Ge2Te3 (space group R-3) by r2SCAN+rVV10 -> energy of formation -0.05 eV/atom